Simulation summary

orthorhombic Ag3Cu2Pt2 [#69]; r2SCAN meta-GGA; mean distance from Pt to its 8 nearest neighbours: 2.720 Å